Simulation summary

Crystal	System	Method	Remark	Result
isolated slab with 6 metal-atom layers built from bulk P21/c Hf0.5Zr0.5O2 in the (-111) orientation	clean (2×1) slab, Hf planes alternating with Zr planes	r2SCAN+rVV10	not checked against measurements	effective coordination number in cation layer 1 (counted from the surface, mean of both faces) 5.8; effective coordination number in cation layer 2 (counted from the surface, mean of both faces) 6.8; effective coordination number in cation layer 3 (counted from the surface, mean of both faces) 6.7
substrate-free HfO2 film with a thickness of 2 cation layers, cut parallel to the (001) plane of the polar Pca21 crystal	polar axis along c, clean surfaces, labeled by the as-cut polarization	r2SCAN+rVV10	not checked against measurements; the film left that phase as it relaxed, and what it became depends on the search	effective coordination number in cation layer 1 (counted from the polarization's positive face) 4.8; effective coordination number in cation layer 2 (counted from the polarization's positive face) 4.8
isolated slab with 6 metal-atom layers built from bulk P21/c ZrO2 in the (100) orientation	clean surface, 2×1 supercell	r2SCAN+rVV10	not checked against measurements	effective coordination number in cation layer 1 (counted from the surface, mean of both faces) 5.2; effective coordination number in cation layer 2 (counted from the surface, mean of both faces) 6.7; effective coordination number in cation layer 3 (counted from the surface, mean of both faces) 6.7